According to HSE06-D3(BJ)//r²SCAN+rVV10 with a CCSD(T) cluster correction, the reaction Si2H6(g) → SiH3* + SiH3* (dissociative adsorption; SiH3 goes to the Ge atom and SiH3 to the Si atom) at two bonded surface atoms (bare Si and bare Ge) on otherwise H-passivated Si(110) surface (surface cell area 1.25 nm²) (remark: r2SCAN+rVV10 missed its lab check on barriers) has a transition-state energy relative to the adsorbed state of 0.69 eV, a relative energy of the transition state (zero = separated reactants) of 0.22 eV, a backward reaction barrier of 2.64 eV and an effective energy barrier (largest climb from any state to any later state on the path) of 0.69 eV.
According to r²SCAN+rVV10, the reaction O-Hf(NEtMe)3* + MeOH → O-Hf(NEtMe)2(OMe)* + HNEtMe (co-reactant's ligand exchange; following O-H* + Hf(NEtMe)4 → O-Hf(NEtMe)3* + HNEtMe; the grafted Hf is bonded to one O and one OH of the surface) on α-cristobalite SiO2(101) surface with a single-silanol density of 4.9 nm⁻² (surface cell area 1.63 nm²) (remark: this method missed its lab check on barriers; a barrierless path may exist) has a transition-state energy relative to the adsorbed state of 0.22 eV, a relative energy of the transition state (zero = separated reactants) of -0.69 eV, a barrier for the back reaction of the adsorbed products of 0.38 eV and an overall activation energy, largest rise from any state to a later one, with desorption included of 0.73 eV.
At the HSE06-D3(BJ)//r²SCAN+rVV10 with a ωB97M-V cluster correction level, the etch step (*O)2(*SiH)SiF + HF(g) → (*O)(*SiH)SiF2 + *OH (HF breaking the Si-O back bond; O inserted in two of its back bonds) on Si(100)-(2×1), with one H on each dimer atom (1.18 nm² cell) (remark: r2SCAN+rVV10 missed its lab check on barriers) shows an intrinsic activation barrier (referenced to the adsorbed reactants) of 0.95 eV, a transition state energy ETS referenced to the free reactants of 0.62 eV and a ΔE‡_rev of 1.10 eV.
At the HSE06-D3(BJ)//r²SCAN+rVV10 level, the reaction N-H* + SiHCl3 → N-SiCl3* + H2 (first ligand exchange) on β-Si3N4(0001) with respective NH2 and NH surface densities of 6.0 and 6.0 nm⁻² (1.50 nm² surface cell) (remark: r2SCAN+rVV10 missed its lab check on barriers) shows a transition-state energy above the adsorbed reactants of 1.28 eV, a transition state energy ETS referenced to the non-interacting reactants of 0.54 eV, a transition-state energy relative to the adsorbed products of 1.81 eV and an overall activation energy (maximum energy increase from any state to any later state, including desorption) of 1.28 eV.